- CuTa2 in I4/mcm: r2SCAN interband contribution to ε2 at 0.5 eV 95, interband contribution to ε2 at 0.75 eV 71, interband contribution to ε2 at 1 eV 48, interband contribution to ε2 at 1.25 eV 37, interband contribution to ε2 at 1.5 eV 27, interband contribution to ε2 at 2 eV 26
- AgYSrTe3 in P21/m: r2SCAN+rVV10 elastic constant C11 47.7 GPa, elastic constant C12 24.3 GPa, elastic constant C13 34.0 GPa, elastic constant C22 83.6 GPa, elastic constant C23 27.6 GPa, elastic constant C33 60.4 GPa
- C14H26Cl8Cu2N4O2 in P-1: r2SCAN+rVV10 NN H–O separation 0.99 Å, NN N–H separation 1.03 Å, NN H–C separation 1.08 Å, nearest-neighbour spacing d(C–C) 1.38 Å, NN Cu–O separation 2.00 Å, NN H–Cl separation 2.03 Å
- PdIrYGe2 in I-4m2: r2SCAN elastic constant C11 194 GPa, elastic constant C12 81.7 GPa, elastic constant C13 126 GPa, elastic constant C33 218 GPa, elastic constant C44 58.7 GPa, elastic constant C66 20.1 GPa
- AlBi2Se4Br in C2/m: r2SCAN+rVV10 formation energy -0.68 eV/atom
- VP4O12 in C2/c: r2SCAN+U hull distance 38 meV per atom, ρ 2.94 g/cc
- CdNpF6 in Fm-3m: r2SCAN+U Bader partial charge averaged over Cd sites 1.58 e, Bader partial charge averaged over Np sites 2.84 e, Bader partial charge averaged over F sites -0.74 e
- Fe3Hf2Ge in R-3m: r2SCAN formation energy -0.37 eV/atom
- SnK2As2S6 in P-3: r2SCAN+rVV10 magnitude of CQ(S) 24.9 MHz, position of the highest-frequency peak in the sulfur NQR spectrum 14.3 MHz
- Lu2GeO5 in C2/c: r2SCAN electron effective mass 0.43 mₑ
- Au8Cu3 in C2/m: r2SCAN spectral reflectance R(λ) at 450 nm 50 %, spectral reflectance R(λ) at 550 nm 60 %, spectral reflectance R(λ) at 633 nm 71 %, spectral reflectance R(λ) at 650 nm 74 %
- cubic VBaO3: HSE06 calculated band gap Eg 0.14 eV